Simulation summary

With DFT (LDA), we obtain for Cu2Rh (Cmcm) (constrained to the NiCu2 lattice) a calculated band gap of 0.0 eV. With DFT (r2SCAN), we obtain for Pb3GaIr4La2 (P-4m2) a calculated band gap of 0.0 eV.